Calculated properties

crystal	symmetry	functional	result
Mn4RhSb4	P63/mmc, no. 194	r2SCAN meta-GGA	ρ_calc 7.33 g/cm³; energy above the convex hull of competing phases 73 meV per atom; atomisation energy per atom 3.42 eV/atom; electronic density of states at the Fermi level N(E_F) 0.40 per eV per atom
K2VAsO5	Pm	r2SCAN meta-GGA	ρ_calc 2.97 g/cm³; atomisation energy per atom 4.74 eV/atom
Pb4PrTe5	R-3m, no. 166	r2SCAN meta-GGA	formation energy per atom -0.71 eV/atom
LaAl2Ge2	R-3m, no. 166	DFT (PBE)	ρ_calc 4.72 g/cm³; energy above the convex hull of competing phases 31 meV per atom; atomisation energy per atom 4.16 eV/atom; electronic density of states at the Fermi level N(E_F) 0.19 per eV per atom
OsIr4Cu3	P-6m2, no. 187	r2SCAN meta-GGA	ρ_calc 17.80 g/cm³; energy above the convex hull of competing phases 61 meV per atom; atomisation energy per atom 5.98 eV/atom; electronic density of states at the Fermi level N(E_F) 0.60 per eV per atom
Na3Co2Fe2O8	P2/m, no. 10	r2SCAN+U	ρ_calc 4.49 g/cm³
CrSbPo	Pca21	r2SCAN+rVV10	formation energy per atom -0.12 eV/atom
Ni3Fe3O8	Cm, no. 8	r2SCAN+U	magnetic moment 1.43 μ_B/atom